| Crystal | System | Functional | Remark | Equilibrium charge state over the entire bandgap of amorphous InGaZnO4 [e] |
|---|---|---|---|---|
| Al on Ga's site near the interface of amorphous SiO2 on amorphous InGaZnO4 (model 2) | 4.1 Å into the amorphous InGaZnO4 from interface 1 | HISS | one site in one model; shallow levels aren't counted | 0.00 |